Calculated properties

B3LYP-D4/C-PCM gives the intermediate in the aqueous oxidation of the Si-Ge bond of Si(OH)3-GeH3 (a cluster model of SiGe) by H2O2 (3 further explicit waters, etchant at 1 mol/L, multistep oxidation; at this point: adduct) a distance between the central Si and the leaving Ge of 2.426 Å.
B3LYP-D4/C-PCM gives the second transition state in the aqueous cleavage of the Si-Ge bond of Si(OSiH3)3-GeH3 (a cluster model of SiGe under its native oxide) by HF2⁻ (3 further explicit waters, etchant at 1 mol/L, associative path; at this point: Si-Ge breaks) a distance between the central Si and the leaving Ge of 2.759 Å and a magnitude of the unstable-mode frequency of 120 cm⁻¹.
B3LYP-D4/C-PCM gives the 2nd TS of Si-Ge scission in SiGe wet etching (etchant HF, water solvent, cluster model Si(GeH₃)(OH)₂-GeH₃) (3 further explicit waters, etchant at 1 mol/L, associative path; at this point: Si-Ge breaks) (remark: the vibrations don't confirm a saddle) a distance between the central Si and the leaving Ge of 3.274 Å and a magnitude of the unstable-mode frequency of 7 cm⁻¹.
B3LYP-D4/C-PCM predicts that the intermediate in the aqueous oxidation of the Si-Ge bond of Si(OSiH3)(GeH3)2-GeH3 (a cluster model of SiGe under its native oxide) by H2O2 (3 further explicit waters, etchant at 1 mol/L, multistep oxidation; at this point: adduct) has a distance between the central Si and the leaving Ge of 2.405 Å.
B3LYP-D4/C-PCM predicts that the first transition state in the aqueous cleavage of the Si-Ge bond of Si(GeH3)(OH)2-GeH3 (a cluster model of SiGe) by HO2⁻ (keeping its O-O bond) (3 further explicit waters, etchant at 1 mol/L, associative path; at this point: Si-O forms) has a distance between the central Si and the leaving Ge of 2.421 Å, a magnitude of the unstable-mode frequency of 110 cm⁻¹, a forming Si–O bond distance of 2.378 Å and an entering group–reaction centre–leaving group angle of 177 °.
B3LYP-D4/C-PCM gives the third transition state in the aqueous cleavage of the Si-Ge bond of SiHF2-GeH3 (a cluster model of SiGe) by F⁻ (3 further explicit waters, etchant at 1 mol/L, associative path; at this point: Si-Ge breaks) a distance between the central Si and the leaving Ge of 3.303 Å and a magnitude of the unstable-mode frequency of 61 cm⁻¹.
B3LYP-D4/C-PCM predicts that the intermediate in the aqueous oxidation of the Si-Ge bond of Si(GeH3)3-GeH3 (a cluster model of SiGe) by H2O2 (3 further explicit waters, etchant at 1 mol/L, multistep oxidation; at this point: adduct) has a distance between the central Si and the leaving Ge of 2.544 Å, a new Si–O bond length of 1.991 Å and a bond angle between the newly attached and departing groups of 176 °.
B3LYP-D4/C-PCM gives the first transition state for Si–Ge bond cleavage in SiH(GeH₃)(SiH₃)-GeH₃ (SiGe cluster model) by HF in water (3 further explicit waters, etchant at 1 mol/L, associative path; at this point: Si-F forms and 2 H transfers) a distance between the central Si and the leaving Ge of 2.539 Å, a magnitude of the unstable-mode frequency of 386 cm⁻¹, a forming Si–F bond distance of 1.926 Å and an entering group–reaction centre–leaving group angle of 176 °.